Within PBE+D3(BJ), Pt3SSe5 in P3m1, no. 156 (-1.5% biaxial strain in the (0001) plane) is found to have a lattice parameter along the a axis of 3.685 Å, a unit-cell parameter c of 14.65 Å, a D_calc of 9.758 g/cm3, a mean nearest-neighbour (NN) spacing of 2.491 Å, a shortest Pt–neighbor distance in the first coordination shell of 2.435 Å and a longest Pt–X distance (X = first-shell neighbor) of 2.509 Å.
Within r2SCAN, SnAlCu3Ag3 in Pm, no. 6 (+1.2% biaxial strain in the (001) plane) is found to have a lattice parameter along the a axis of 4.858 Å, a length of lattice vector b of 4.465 Å, a unit-cell parameter c of 5.769 Å, a D_calc of 8.758 g/cm3, a mean nearest-neighbour (NN) spacing of 2.669 Å and a shortest Ag–neighbor distance in the first coordination shell of 2.721 Å.